Computed values

PBEsol ΔSCF on HSE06 geometries predicts that an O atom (bonded to 3 Hf at 2.02 to 2.11 Å; 2.0 Å from the defect's centre; 3.4 Å into the amorphous HfO2 from the interface) at an O vacancy (charge +1; spin moment 1 μB; 2.7 Å into the amorphous HfO2 from the interface) in a stack of amorphous HfO$_{2}$/amorphous SiO$_{2}$ heterostructure (remark: atoms' shifts narrowly missed their lab check; one small model of the interface; includes a wider rearrangement of the stack) has an oxygen 1s chemical shift excluding final-state screening, referred to the average photoemission line inside the amorphous HfO$_{2}$ film without the defect of 0.57 eV and a core-hole screening part of the oxygen 1s XPS peak shift from the mean position inside the defect-free amorphous HfO$_{2}$ layer of -0.06 eV.

r2SCAN ΔSCF on r2SCAN+rVV10 geometries predicts that an O atom (bonded to O and Si of the surface) of adsorbed atomic O on amorphous SiO2 with 4.1 Si-CH3 per nm² (coverage 0.69 per nm²) (remark: its lab check passed, but had no case like this; one small patch, and a learned potential made the glass; at best metastable, as a reacted form is lower; a bond of the surface opens) has an O 1s XPS shift due to initial-state effects, measured from the substrate's own peak of 1.18 eV.

r2SCAN ΔSCF on r2SCAN+rVV10 geometries predicts that an O atom (bonded to H and C) of intact adsorbed acetic acid on clean (0001)-oriented α-Al$_{2}$O$_{3}$ surface (areal coverage of 0.73 per square nanometer) (remark: not checked against measurements; at best metastable, as a reacted form is lower) has an initial-state part of the O 1s shift (relative to O bonded to H and C in gaseous AcOH) of 1.89 eV.

r2SCAN ΔSCF on r2SCAN+rVV10 geometries predicts that a surface O atom (bonded to 4 La; 1.0 Å below the adsorbate-free surface's top heavy atom) beside the adsorbed product of the step SiMe3(NMe2) → SiMe3* + NMe2* on adsorbate-free hexagonal La$_{2}$O$_{3}$(0001) (areal coverage of 0.83 per square nanometer) (remark: its lab check passed, but had no case like this; the substrate's O line converged slowly; the product may have lower forms) has an O 1s XPS shift due to initial-state effects, measured from the substrate's own peak of -0.32 eV.

r2SCAN ΔSCF on r2SCAN+rVV10 geometries predicts that an O atom (bonded to Mo) of intact adsorbed MoOCl4 on hydroxylated m-HfO$_{2}$($\bar{1}$11) slab with 2.3 singly coordinated and 2.3 bridge-bonded OH groups per nm² of surface (areal coverage of 0.76 per square nanometer) (remark: its lab check passed, but had no case like this; partly dissociated, with a bond stretched by over 18%; a bond of the surface opens) has an O 1s XPS shift due to initial-state effects, measured from the substrate's own peak of 2.18 eV.

PBEsol ΔSCF on HSE06 geometries gives an O atom (bonded to 2 Si at 1.61 to 1.62 Å with an angle of 122°; 3.3 Å from the defect's centre; 0.5 Å into the amorphous SiO2 from the interface) at a Si dangling bond (backed by three Si, a centre of the Pb family) (charge 0; spin moment 1 μB; 2.2 Å into the Si from the interface) in a stack of model structure 2 for the SiO$_{2}$-on-Si(110) system (remark: atoms' shifts narrowly missed their lab check; one small model of the interface) an initial-state contribution to the O 1s core-level shift relative to the same atom without the defect of -0.02 eV and a core-hole screening contribution to the O 1s shift with respect to the same atom in the absence of the defect of -0.03 eV.

PBEsol ΔSCF on HSE06 geometries predicts that an O atom (bonded to 4 Hf at 2.11 to 2.59 Å; 4.5 Å from the defect's centre; 3.4 Å into the amorphous HfO2 from the interface) at an O vacancy (charge +1; spin moment 1 μB; 4.1 Å into the amorphous HfO2 from the interface) in a stack of amorphous HfO$_{2}$/amorphous Al$_{2}$O$_{3}$ heterostructure (remark: atoms' shifts narrowly missed their lab check; one small model of the interface; includes a wider rearrangement of the stack) has an initial-state contribution to the O 1s core-level shift relative to the same atom without the defect of 0.27 eV and a core-hole screening contribution to the O 1s shift with respect to the same atom in the absence of the defect of -0.08 eV.

r2SCAN ΔSCF on r2SCAN+rVV10 geometries gives an O atom (bonded to Mo) of intact adsorbed MoO2Cl2 on hydroxylated wurtzite ZnO(0001) (5.6 bridging OH/nm²) (areal coverage of 0.92 per square nanometer) (remark: not checked against measurements; the slab has an unscreened polarization field; partly dissociated, with a bond stretched by over 18%; a bond of the surface opens) an initial-state contribution to the O 1s core-level shift relative to O bonded to Mo in gas-phase MoO$_{2}$Cl$_{2}$ of -2.66 eV.

r2SCAN ΔSCF on r2SCAN+rVV10 geometries gives an O atom (in C5HF6O2; bonded to C, and to Zr of the surface; one of 2 alike) of reacted hexafluoroacetylacetone (enol) (split into C5HF6O2 (on Zr) and H (on O)) on hydroxylated monoclinic ZrO$_{2}$($\bar{1}$11) surface (4.5 bridging OH/nm²) (areal coverage of 0.75 per square nanometer) (remark: not checked against measurements; other products may be lower) an initial-state part of the O 1s shift (relative to O bonded to C in gaseous Hhfac) of -0.51 eV.

r2SCAN ΔSCF on r2SCAN+rVV10 geometries gives an O atom (in C5H7O; bonded to C, and to Si of the surface) of reacted acetylacetone (enol) (split into C5H7O (on Si) and OH (on Si)) on bare Si(100), with buckled dimers (p(2×2)) (coverage 0.85 per nm²) (remark: not checked against measurements; other products may be lower) an initial-state part of the O 1s shift (relative to O bonded to C in gaseous Hacac) of 2.96 eV.

r2SCAN ΔSCF on r2SCAN+rVV10 geometries predicts that an O atom (bonded to Mo, and to Mg of the surface; O-Mo 1.71 Å, O-surface Mg 2.18 Å) of intact adsorbed MoO2Cl2 on bare MgO(100) surface (areal coverage of 0.71 per square nanometer) (remark: not checked against measurements; a bond of the surface opens) has an initial-state contribution to the O 1s core-level shift relative to O bonded to Mo in gas-phase MoO$_{2}$Cl$_{2}$ of -1.32 eV.